DFT results

r2SCAN meta-GGA gives monoclinic Mg1 Nb3 O8 (Cm) a near-Fermi-level density of states (DOS, window half-width ≈ 0.4 eV) of 0.223 states/eV per atom.
r2SCAN+SOC gives monoclinic In3 S2 Se2(001) surface (C2/m) (film thickness 19.9 Å) a near-Fermi-level density of states (DOS, window half-width ≈ 0.2 eV) of 0.201 states/eV per atom.
r2SCAN meta-GGA predicts that a neutral Zr interstitial in ZrSnS3Se (Pmn21) (24-atom cell, from the pure elements) (remark: doubtful: it includes the strain energy of another functional's geometry) has a formation energy E_f of -3.57 eV.
r2SCAN meta-GGA predicts that trigonal Br6 In1 Sn1 V1 (P312) has a largest atomic spin magnetic moment of 2.301 Bohr magnetons.
DFT (PBEsol) gives the (100) surface of Fe7Ni3 (C2/m) (6.3 Å film) a surface energy of 2.76 J/m2.
r2SCAN meta-GGA predicts that an In atom occupying a Ti lattice site (InTi) in MAX-phase Ti2GaN (on 1 of 16 sublattice sites) has a unit cell dimension a of 3.014 Å, a unit cell dimension c of 13.37 Å, an average nearest-neighbor distance at the 3-coordinate dopant site of 2.463 Å and a change in cell volume per atom of 1.905 %.
DFT (PBEsol) gives Mn2IrAl (F-43m) (remark: doubtful) an incompressibility of 209 GPa.
TM predicts that orthorhombic cesium bromodiiodide(001) surface (Pnma) (film thickness 14.5 Å) has a CBM depth below vacuum of 3.78 eV.